PBE predicts that As1 Ga2 N1 (space group P-4m2) has a K0 of 93 GPa.